DFT results

AsCsZn [#187], point defect V_Cs^{×}, 36-atom supercell, elemental reference states; MACE-MPA-0 (machine-learned potential); formation energy E_f 1.03 eV
Bi2Ge2Te5 [#1], point defect V_Te^{×} (site 6 of 10), 36-atom supercell, elemental reference states; HSE06 (remark: doubtful: it includes the strain energy of another functional's geometry); formation energy E_f 1.33 eV
C6Ta3Ti2W [#2], point defect V_Ta^{×} (site 2 of 2), 24-atom supercell, elemental reference states; HSE06 (remark: doubtful: it includes the strain energy of another functional's geometry); formation energy E_f 4.87 eV
Hf2TaNb3C6 [P-3m1], neutral Nb vacancy (site 2 of 2), 48-atom cell, from the pure elements; vdW-DF3-opt2 (remark: doubtful: it includes the strain energy of another functional's geometry); formation energy E_f 5.23 eV
Cd2MgS7Zn4 [#8], point defect V_S^{×} (site 1 of 7), 28-atom supercell, elemental reference states; WC (remark: doubtful: it includes the strain energy of another functional's geometry); formation energy E_f 4.73 eV
Ti2MnTe6 [P-3m1], neutral Ti-on-Mn antisite, 36-atom cell, from the pure elements; rVV10; formation energy E_f -1.22 eV
CIrPdY2 [#123], point defect V_Pd^{×}, 40-atom supercell, elemental reference states; PBEsol; formation energy E_f 1.48 eV
Si2Ta2W [#127], point defect V_W^{×}, 30-atom supercell, elemental reference states; HSE06 (remark: doubtful: it includes the strain energy of another functional's geometry); formation energy E_f 1.87 eV
AlIrLa [#62], point defect V_Al^{×}, 24-atom supercell, elemental reference states; vdW-DF-cx (remark: doubtful: it includes the strain energy of another functional's geometry); formation energy E_f 2.38 eV
AsCuNaRb [#11], point defect Cu_As^{×}, 32-atom supercell, elemental reference states; N12; formation energy E_f 3.28 eV
CFNSSn [#62], point defect V_Sn^{×}, 40-atom supercell, elemental reference states; HSE06 (remark: doubtful: it includes the strain energy of another functional's geometry); formation energy E_f 3.59 eV
NiZrF6 [R-3], neutral Zr vacancy, 32-atom cell, from the pure elements; PBEsol (remark: doubtful: two programs disagree under PBEsol); formation energy E_f 16.38 eV
Ni2O5P [#70], point defect Ni_P^{×}, 32-atom supercell, elemental reference states; r²SCAN; formation energy E_f 7.64 eV
In7NP6 [#44], point defect V_In^{×} (site 3 of 4), 28-atom supercell, elemental reference states; r2SCAN+D3(BJ); formation energy E_f 4.87 eV
Pt2RuTa [#123], point defect O_i^{×}, 32-atom supercell, elemental reference states; r²SCAN; formation energy E_f 0.64 eV
As2Ta [#12], point defect V_As^{×} (6-fold site), 36-atom cell, Ta-rich growth conditions; PBEsol; formation energy E_f 2.13 eV